[r²SCAN+rVV10] single Ru adatom on Pt-substituted Ta(110) (Pt in 1/4 of the top layer) (remark: the added element's arrangement is assumed): distance to the nearest Ta atom (at its lowest site) = 2.38 Å, height above the clean surface's outermost atom (at its lowest site) = 1.36 Å, Bader charge (at its lowest site) = -0.79 e, magnitude of its Hirshfeld spin moment (at its lowest site) = 0.30 μB
[rev-vdW-DF2] isolated W adatom on clean Ta-terminated θ-TaN(0001): distance to the nearest Ta atom (at its lowest site) = 2.57 Å, height above the clean surface's outermost atom (at its lowest site) = 1.90 Å, Bader charge (at its lowest site) = -0.58 e, magnitude of its Hirshfeld spin moment (at its lowest site) = 0.00 μB